Computed values

Task: estimate the r²SCAN+rVV10 result for MoTa3S8 in #40 (remark: the magnetic order is undecided).
Answer: largest atomic moment 0.29 μB, magnetisation 0.00 T, size of the spin polarisation at Fermi level 0.00 % and lead of parallel spins over the best other order -1 meV per magnetic atom